DFT results

At the r2SCAN+rVV10 level, the reaction [C6H15O3Si]* + Hf(NMe2)4 → NMe2* + [C6H15O3Si]Hf(NMe2)3* (Hf(NMe2)4 = tetrakis(dimethylamido)hafnium) at a full inhibitor layer of trimethoxy(propyl)silane (bound by Si(nPr)(OMe)3 → SiC6H15O3* + ½ H2; 1.8 per nm²) on bare (111) face of platinum (lateral cell area: 1.67 nm²) (remark: an unconfirmed saddle) shows an atoms-in-molecules (AIM) charge of the reacting Pt atom at the transition state of 0.06 e, an atoms-in-molecules (AIM) charge of the reacting O atom at the transition state of -1.40 e, an atoms-in-molecules (AIM) charge of the reacting Hf atom at the transition state of 2.45 e and an atoms-in-molecules (AIM) charge of the reacting N atom at the transition state of -1.10 e.